Computed values

Ga on Hf's site near the interface of amorphous HfO2 on amorphous InGaZn4O7, 6.0 Å into the amorphous HfO2 from interface 2, at a site bonded to 6 O by r2SCAN (remark: one site in one model; a metastable level in HSE06; the glass itself may hold the carrier; a charge may be bound only by the small cell; the same calculation in HSE06 missed its lab check) => (0/-1) charge transition level above the VBM of amorphous InGaZn4O7 0.50 eV